First-principles data

HSE06@PBE predicts that a sheet of GaAlTe2 (P3m1) (1 layer) (remark: doubtful) has an electron affinity of 3.0 eV.
PBEsol gives a (11-20)-oriented surface of ScAuGe (No. 186) (slab thickness = 8.6 Å) an electron affinity of 4.1 eV.
HSE06@PBE predicts that a (111)-oriented surface of fluorite-type BaCl2 (slab thickness = 8.4 Å) has an electron affinity of 1.5 eV.
HSE06 gives a freestanding sheet of ordered SnS0.5Se1.5 (remark: doubtful) an electron affinity of 5.0 eV.
PBE gives a (100)-oriented surface of Na3PSe4 (No. 114) (slab thickness = 11.0 Å) an electron affinity of 3.9 eV.
PBE predicts that a (100)-oriented surface of In2AlAs2Sb (No. 44) (slab thickness = 4.4 Å) has an electron affinity of 3.8 eV.
PBE+D3(BJ) predicts that a freestanding sheet of ordered SnSe0.5S1.5 (No. 164) (2L) has an electron affinity of 5.3 eV.
PBE gives a (110)-oriented surface of zinc-blende CdTe (slab thickness = 13.8 Å) an electron affinity of 3.9 eV. In the lab, CdTe (F-43m) shows an electron affinity of 4.28 eV (p-type).
PW91 predicts that a (110)-oriented surface of Rb2KCrF6 (No. 225) (slab thickness = 9.5 Å) has an electron affinity of 2.2 eV.
HSE06@PBE gives the (100) surface of ZrO2 (P42/nmc) (9.0 Å film) an electron affinity of 1.4 eV. As measured, ZrO2 (phase not stated) has an electron affinity of 2.4 eV.
PBE0@PBE predicts that a freestanding sheet of ordered Hf0.25Zr0.75Se2 (No. 164) (3L) has an electron affinity of 4.6 eV.
PBEsol gives a neutral S-on-Sn antisite in a sheet of SnS2 (36-atom cell) an electron affinity of 5.3 eV.
HSE06@PBE predicts that a (111)-oriented surface of strontiofluorite (SrF2) (slab thickness = 13.2 Å) has an electron affinity of 1.1 eV.
LDA gives a freestanding sheet of ScVAs2Br2 (No. 6) (2L) (remark: doubtful) an electron affinity of 4.7 eV.
r2SCAN predicts that the (100) surface of GeSiO4 (Cmmm) (15.2 Å film) has an electron affinity of 4.8 eV.
HSE06 gives a freestanding sheet of BAs (No. 194) (thickness 1 layer) an electron affinity of 4.0 eV.
PBEsol predicts that a (11-20)-oriented surface of ordered Hg0.25Mg0.75S0.5Se0.5 (No. 156) (slab thickness = 6.2 Å) has an electron affinity of 3.8 eV.
PBE gives a (10-10) surface slab of ZnO (thickness ≈ 11 Å, Mg substituted for the outermost Zn) an electron affinity of 3.9 eV.
PBE predicts that a sheet of Hf3ZrSe7Te has an electron affinity of 5.1 eV.
PBEsol gives a (11-20)-oriented surface of ordered MgCl1.5Br0.5 (No. 187) (slab thickness = 4.3 Å) an electron affinity of 3.4 eV.
PBE predicts that a (10-10)-oriented surface of PbSnS2 (No. 166) (slab thickness = 4.8 Å) has an electron affinity of 4.1 eV.
PBE+D3(BJ) predicts that the (010) surface of InGaAl2N4 (Cm) (4.8 Å film) has an electron affinity of 4.2 eV.
PBE predicts that a freestanding sheet of ordered GeS0.5Se0.5 has an electron affinity of 3.4 eV.
LDA gives a (010) surface slab of LaYO3 (≈8-Å-thick layer with the outermost La substituted by Sc, indices in the ordered crystal's lattice basis) an electron affinity of 2.4 eV.